Simulation summary

BaPdCl₄ [Pbcn], Ag_Pd, 1 out of 4 by DFT (LDA) -> net spin moment of the cell 1 μB, largest spin moment on one atom 0.337 μB
K₂PtAs₂ [C2/c] by mBEEF -> calculated widest gap near the Fermi level 0.517 eV, calculated gap between filled and empty levels 0.517 eV
Sn2GeSi [P21/m] by SevenNet-0+D3(BJ) (machine-learned potential) -> energy of formation 0.10 eV/atom
CaIn₂TiO₆ [R3], V_O× (3-fold site), 40 atoms/cell by r²SCAN+D3(BJ)-ATM -> calculated widest gap near the Fermi level 1.970 eV, calculated gap between filled and empty levels 1.970 eV
Hf₂NiGe₂ [C2/m] by GAM -> density of states within about 0.2 eV of the Fermi level 0.515 states/eV per atom
ThIrSi₃ [I4mm], Si_Ir×, 25 atoms/cell by HSE12 -> density of states within about 0.4 eV of the Fermi level 0.307 states/eV per atom
Ti₃B₄ (010) surface [Immm], slab thickness = 8.1 Å by DFT-PBEsol -> work function 4.31 eV
Cr₂₃C₆ [Fm3̄m], Ga_Cr (4-fold site), 1 out of 23 by mBEEF -> substitution energy 0.03 eV